- Na2ZrWS4 in P-6m2, +1.5% biaxial strain in the (11-20) plane: DFT (PBE) out-of-plane strain normal to (11-20) -1.407 %
- InScZnO4 in R3m, -1.6% biaxial strain in the (11-20) plane: DFT (PBEsol) out-of-plane strain normal to (11-20) 1.701 %
- MgCdSTe in R3m, -1% biaxial strain in the (11-20) plane: DFT (PBE) out-of-plane strain normal to (11-20) 0.874 %
- WMoN2 in P3m1, +1.5% biaxial strain in the (11-20) plane: DFT (PBE) out-of-plane strain normal to (11-20) -1.905 %